Q: What does DFT (r2SCAN) give for PdCu2Au (I4/mmm) (remark: metallic, and in good metals electrons carry most of the heat)?
A: The Pugh's ratio B/G is 3.28, the longitudinal elastic wave velocity (v_l) is 4.27 km s⁻¹, the transverse speed of sound is 1.99 km s⁻¹, the mean sound velocity v_m is 2.24 km s⁻¹, the Debye temperature T_D is 278 K and the minimum lattice thermal conductivity κ_min is 0.80 W/m-K.

Task: estimate the DFT (r2SCAN) result for La₂Cu₃AuAl₄ (#115).
Answer: small-sphere absorption in water over the 400–700 nm range 22 μm²/μm³ and small-sphere absorption in water over the 700–1350 nm range 6.2 μm²/μm³

Task: estimate the DFT (r2SCAN) result for Ag₃SF (#14).
Answer: heat of formation -0.6 eV per atom

Task: estimate the DFT (r2SCAN) result for the 193Ir Mössbauer spectrum of La8NiIr3Au4 (R-3m).
Answer: isomer shift (IS) at the Ir site relative to Ir metal 3.68 mm/s

Task: estimate the hybrid DFT (HSE06) result for NiPt (#35).
Answer: calculated VBM–CBM gap 0.0 eV
Measurements on Pt0.5Ni0.5 (alloy, disordered fcc, Fm-3m) find a band gap of 0 eV (a metal, no gap).

Q: What does r2SCAN+rVV10 give for IrOF₂ (#29)?
A: The Ir 5d electron count per atom (filled states) is 6.6, the iridium 5d band centre (filled states only, Fermi level at zero) is -3.43 eV, the O 2p electron count per atom (filled states) is 4.8, the oxygen 2p band centre (filled states only, Fermi level at zero) is -5.88 eV, the F 2p electron count per atom (filled states) is 5.5 and the fluorine 2p band centre (filled states only, Fermi level at zero) is -4.54 eV.

Q: What does DFT (r2SCAN) give for MgNi₆As₃P (#187) (remark: metallic, and in good metals electrons carry most of the heat)?
A: The Pugh's ratio B/G is 3.68, the longitudinal elastic wave velocity (v_l) is 5.43 km s⁻¹, the transverse speed of sound is 2.42 km s⁻¹, the mean sound velocity v_m is 2.73 km s⁻¹, the Debye temperature T_D is 347 K and the minimum lattice thermal conductivity κ_min is 1.0 W/m-K.

Task: estimate the DFT (r2SCAN) result for Sc₃Zr₃RuTe₂ (#189).
Answer: small-sphere absorption in water over the 400–700 nm range 16 μm²/μm³ and small-sphere absorption in water over the 700–1350 nm range 5.8 μm²/μm³

Q: What does DFT (r2SCAN) give for Ba₂IrPt₃Sb₄ (#115)?
A: The interband imaginary permittivity ε″ at 3 eV is 8.1 and the interband imaginary permittivity ε″ at 5 eV is 8.5.

Q: What does hybrid DFT (HSE06) give for Sr4Te3Se (P2/c)?
A: The calculated minimum direct band gap is 2.50 eV, the calculated band gap including spin-orbit coupling is 2.23 eV and the calculated lowest direct energy gap with spin–orbit effects is 2.23 eV.

Task: estimate the r2SCAN+rVV10 result for GaZr2Te4 (C2/m).
Answer: heat of formation -0.8 eV per atom

Task: estimate the DFT (r2SCAN) result for Ag₂Pb₂NpO₆ (#12).
Answer: electron effective mass along b 5.0 m0, conduction-band effective mass along the [10−1] axis 5.0 m0 and electron m* at 3° relative to [101] 6.5 m0

Q: What does DFT (r2SCAN) give for La2ZnHfO6 (R-3)?
A: The calculated minimum direct band gap is 4.44 eV and the calculated band gap including spin-orbit coupling is 4.41 eV.

Task: estimate the r2SCAN+U result for Rb₂TlCeCl₆ (#14).
Answer: mean atomic volume 35 Å³ per atom

Task: estimate the hybrid DFT (HSE06) result for PbFeO₄ (#13).
Answer: magnitude of the largest Fe magnetic moment within atomic spheres 3.30 μB

Task: estimate the DFT (r2SCAN) result for La₅Co₂Ga (#140).
Answer: mean net atomic charge of La from Bader analysis 0.91 e, mean net atomic charge of Co from Bader analysis -1.42 e and mean net atomic charge of Ga from Bader analysis -1.69 e

Q: What does r2SCAN+rVV10 give for Ca₄PtBiO (#107)?
A: The mean net atomic charge of Ca from Bader analysis is 1.40 e, the mean net atomic charge of Pt from Bader analysis is -2.05 e, the mean net atomic charge of Bi from Bader analysis is -2.00 e and the mean net atomic charge of O from Bader analysis is -1.53 e.

Q: What does hybrid DFT (HSE06) give for Cs₆Fe₂O₅ (#12)?
A: The magnitude of the largest Fe magnetic moment within atomic spheres is 3.25 μB and the magnitude of the largest O magnetic moment within atomic spheres is 0.13 μB.

Q: What does r2SCAN+rVV10 give for C3H3N3O2 (P21/c)?
A: The C 2p electron count per atom (filled states) is 2.5, the C 2p-band center vs. VBM (occupied states) is -4.86 eV, the H 1s electron count per atom (filled states) is 0.6, the H 1s-band center vs. VBM (occupied states) is -6.76 eV, the O 2p electron count per atom (filled states) is 4.4 and the O 2p-band center vs. VBM (occupied states) is -3.16 eV.

Task: estimate the DFT (r2SCAN) result for ilmenite CdSnO3 (R-3).
Answer: electron band mass 0.21 m0

Task: estimate the r2SCAN+rVV10 result for Sc₂SnSe₄ (#227).
Answer: distance to the convex hull 103 meV per atom, cohesive energy 4.69 eV per atom, crystal density 4.57 g cm⁻³ and formation enthalpy with spin-orbit coupling -1.441 eV per atom

Q: What does r2SCAN+rVV10 give for Sn₂Bi (#69)?
A: The electronic density of states N(E_F) with SO coupling is 0.47 per eV per atom.

Task: estimate the hybrid DFT (HSE06) result for Cs3F5 (Fdd2).
Answer: calculated minimum direct band gap 2.52 eV

Task: estimate the r2SCAN+rVV10 result for FrAs₄O₆Br (#191).
Answer: magnitude of e²qQ/h at the Br site 3.17 MHz and highest zero-field quadrupole resonance frequency of the Br nuclei 1.58 MHz

Q: What does DFT (r2SCAN) give for CaAg₅Al₇ (#44)?
A: The Ag 4d electron count per atom (filled states) is 9.7, the silver 4d band centre (filled states only, Fermi level at zero) is -5.99 eV, the Al 3p electron count per atom (filled states) is 2.4 and the aluminum 3p band centre (filled states only, Fermi level at zero) is -3.74 eV.

Q: What does r2SCAN+U shifted to the HSE06 gap give for Na₂Co₂B₁₂O₂₁ (#15)?
A: The refractive index in the long-wavelength limit is 1.60, the electronic part of the relative permittivity (ε_el) is 2.55, the real part of the complex refractive index at 589 nm is 1.61, the long-wavelength refractive-index anisotropy is 0.057, the birefringence at 589 nm is 0.059 and the Abbe number V_d is 75.

Task: estimate the DFT (r2SCAN) result for NpFe₄Al₈ (#139).
Answer: mean net atomic charge of Np from Bader analysis 1.10 e, mean net atomic charge of Fe from Bader analysis -1.67 e and mean net atomic charge of Al from Bader analysis 0.70 e

Q: What does r2SCAN+rVV10 give for Tl₂HfSb₂O₆ (#12)?
A: The d_NN(Sb–O) is 1.94 Å, the d_NN(Hf–O) is 2.09 Å and the d_NN(Tl–O) is 2.61 Å.

Task: estimate the r2SCAN+rVV10 result for C₈H₇CuO₂S (#7).
Answer: heat of formation -0.2 eV per atom

Task: estimate the DFT (r2SCAN) result for Pd₂Au₂Sn (#74).
Answer: CIELAB lightness 79, redness (a*) 1, color parameter b* 6 and chroma (C*_ab) 6

Task: estimate the DFT (r2SCAN) result for Pt₇SnP₂ (#139).
Answer: mean net atomic charge of Pt from Bader analysis -0.26 e, mean net atomic charge of Sn from Bader analysis 1.19 e and mean net atomic charge of P from Bader analysis 0.33 e

Q: What does DFT (r2SCAN) give for Sc₆FeRu₅ (#71)?
A: The maximum spin moment within an atomic sphere is 2.78 μB.